First-principles data

Task: estimate the r2SCAN+D3(BJ) result for C26H8Cl2F14N2O4 (P-1, no. 2).
Answer: crystallographic density D_x 1.989 g/cm^3, avg. NN distance r_NN 1.282 angstrom, a 5.281 angstrom and d_avg (Cl site to first-shell neighbours) 1.729 angstrom

Q: What does rVV10 give for Ti2ZrMoS8 (P2/m, no. 10)?
A: The crystallographic density D_x is 3.709 g/cm^3, the avg. NN distance r_NN is 2.466 angstrom, the a is 6.029 angstrom, the lattice constant b is 3.465 angstrom, the c lattice constant is 11.56 angstrom and the ∠(a, c) of the conventional cell is 90.14 degrees.

Task: estimate the DFT-r2SCAN result for BaRhCoSn2 (P4/nmm, no. 129).
Answer: crystallographic density D_x 7.960 g/cm^3, avg. NN distance r_NN 2.810 angstrom, a 4.605 angstrom, c lattice constant 10.56 angstrom and ⟨d_NN⟩ (Co site, 5-fold coordination) 2.635 angstrom

Q: What does r2SCAN+D3(BJ) give for HfSbO4 (C2/m, no. 12)?
A: The crystallographic density D_x is 7.239 g/cm^3, the avg. NN distance r_NN is 2.108 angstrom, the a is 10.64 angstrom, the lattice constant b is 3.259 angstrom, the c lattice constant is 5.667 angstrom and the ∠(a, c) of the conventional cell is 121.8 degrees.

Task: estimate the DFT-PBEsol result for Eu2SnSeTe2 (Imm2, no. 44).
Answer: crystallographic density D_x 6.826 g/cm^3 and avg. NN distance r_NN 3.077 angstrom

Task: estimate the DFT-r2SCAN result for ScPbIO6 (P312, no. 149).
Answer: crystallographic density D_x 5.978 g/cm^3, avg. NN distance r_NN 1.986 angstrom, a 5.379 angstrom, c lattice constant 5.266 angstrom and ⟨d_NN⟩ (Sc site, 6-fold coordination) 2.115 angstrom

Q: What does DFT-r2SCAN give for Al3PtCu4 (P2/m, no. 10)?
A: The crystallographic density D_x is 8.416 g/cm^3, the avg. NN distance r_NN is 2.517 angstrom, the a is 5.384 angstrom, the lattice constant b is 2.940 angstrom, the c lattice constant is 6.617 angstrom and the ∠(a, c) of the conventional cell is 92.82 degrees.

Task: estimate the DFT-r2SCAN result for CaRhIn2 (Cmcm).
Answer: crystallographic density D_x 6.938 g/cm^3, avg. NN distance r_NN 2.805 angstrom, a 4.343 angstrom, lattice constant b 10.40 angstrom, c lattice constant 7.894 angstrom and ⟨d_NN⟩ (Rh site, 9-fold coordination) 2.870 angstrom

Task: estimate the DFT-PBEsol result for NbIr8 (I4/mmm).
Answer: crystallographic density D_x 21.00 g/cm^3, avg. NN distance r_NN 2.713 angstrom, a 8.181 angstrom, c lattice constant 3.854 angstrom and ⟨d_NN⟩ (Ir site, 12-fold coordination) 2.727 angstrom

Q: What does DFT-r2SCAN give for NiPd3Au2Sn8 (Pm)?
A: The crystallographic density D_x is 9.525 g/cm^3, the avg. NN distance r_NN is 2.707 angstrom, the a is 7.559 angstrom, the lattice constant b is 4.323 angstrom, the c lattice constant is 9.537 angstrom and the ∠(a, c) of the conventional cell is 105.6 degrees.

Task: estimate the DFT-r2SCAN result for In3Ga2BN6 (P3m1, no. 156).
Answer: crystallographic density D_x 6.340 g/cm^3, avg. NN distance r_NN 1.911 angstrom, a 3.286 angstrom, c lattice constant 16.21 angstrom and d_avg (N site to first-shell neighbours) 2.012 angstrom

Task: estimate the DFT-HSE06 result for LaY2Al3O9 (Cm, no. 8).
Answer: crystallographic density D_x 4.939 g/cm^3, avg. NN distance r_NN 1.895 angstrom, a 12.92 angstrom, lattice constant b 3.267 angstrom, c lattice constant 8.658 angstrom and ∠(a, c) of the conventional cell 94.57 degrees

Q: What does DFT-r2SCAN give for Ru2Pd3Pt3 (C222)?
A: The crystallographic density D_x is 15.66 g/cm^3, the avg. NN distance r_NN is 2.744 angstrom, the a is 5.498 angstrom, the lattice constant b is 7.755 angstrom, the c lattice constant is 5.504 angstrom and the ⟨d_NN⟩ (Ru site, 12-fold coordination) is 2.748 angstrom.

Task: estimate the r2SCAN+rVV10 result for Ta2WVTe8 (P3m1, no. 156).
Answer: crystallographic density D_x 8.334 g/cm^3, avg. NN distance r_NN 2.759 angstrom, a 3.636 angstrom, c lattice constant 28.15 angstrom and ⟨d_NN⟩ (Te site, 3-fold coordination) 2.760 angstrom

Task: estimate the DFT-r2SCAN result for CdNi3O4 (Pm-3n, no. 223).
Answer: crystallographic density D_x 7.356 g/cm^3, avg. NN distance r_NN 1.970 angstrom, a 5.419 angstrom and ⟨d_NN⟩ (Cd site, 8-fold coordination) 2.346 angstrom

Task: estimate the DFT-PBEsol result for AgErS2 (R-3m, no. 166).
Answer: crystallographic density D_x 7.085 g/cm^3, avg. NN distance r_NN 2.713 angstrom, a 3.980 angstrom, c lattice constant 17.39 angstrom and ⟨d_NN⟩ (Ag site, 6-fold coordination) 2.723 angstrom